Simulation summary

DFT-HSE06 run on barium orthotitanate (I4/mmm, tetragonal) (remark: doubtful) finished: electron effective mass = 0.65 m_e
MACE-MPA-0+D3(BJ) (machine-learned potential) run on Pb₂Zn₂S₃Se (R3m, rhombohedral) (remark: without LO-TO splitting) finished: highest zone-center phonon = 279 cm-1
MACE-MPA-0 (machine-learned potential) run on Ag₂Sb₂MnTe₆ (C2/m, monoclinic) finished: bulk modulus = 33 GPa
DFT-r2SCAN run on Sc₂Co₃Al (P6₃/mmc, hexagonal) finished: Poisson's ratio (Hill average) = 0.326, longitudinal speed of sound in a polycrystal = 6.211 km/s, transverse speed of sound in a polycrystal = 3.156 km/s, elastic Debye temperature = 438.1 K
optPBE-vdW run on CTe2 (P42/mnm) finished: calculated band gap = 0.9 eV
Tersoff (force field) run on silicon dioxide (P2₁2₁2₁, orthorhombic), +1% biaxial strain in the (001) plane, other dimensions held finished: energy relative to the unstrained cell = 0.942 meV/atom, mean in-plane stress, positive in tension = 1.018 GPa
DFT-r2SCAN run on YMn₂Co₂ (I4/mmm, tetragonal) (remark: doubtful) finished: magnetic moment = 0.0 μB/atom
DFT-PBEsol run on MnRhCoGe (F-43m, cubic), +2% uniaxial strain along [111] finished: orbital moment of the most magnetic element = 0.023 μB, energy relative to the unstrained cell = 3.935 meV/atom, uniaxial stress, positive in tension = 5.010 GPa
PET-OMat-S (machine-learned potential) run on Ba₃SrNi₄O₈ (Imm2, orthorhombic), +0.5% uniaxial strain along [001] finished: volume = 16 Å³/atom
DFT-PBEsol run on Zr₂TiPt₄Si₄ (Immm, orthorhombic), +2.4% uniaxial strain along [010] finished: calculated band gap = 0.0 eV
PET-OMat-S+D3(BJ) (machine-learned potential) run on neon (Im-3m, cubic), at 2 GPa finished: volume = 15 Å³/atom
DFT-HSE06 run on Ta3W3Mo2 (Immm), -1.2% uniaxial strain along [001] finished: density of states within about 0.2 eV of the Fermi level = 0.417 states/eV per atom, energy relative to the unstrained cell = 1.901 meV/atom, uniaxial stress, positive in tension = -3.217 GPa
SevenNet-0 (machine-learned potential) run on Sr₄AuAg₃ (Pmm2, orthorhombic) finished: volume = 32 Å³/atom
DFT-r2SCAN run on MgFeCu₂N (P4/mmm, tetragonal) finished: magnetic moment = 0.0 μB/atom
PBEsol+SOC run on W2Mn4GeSi (P4/mmm) finished: calculated band gap = 0.0 eV
DFT-PBEsol run on NbW₃Co₈ (P-4m2, tetragonal) finished: volume = 12 Å³/atom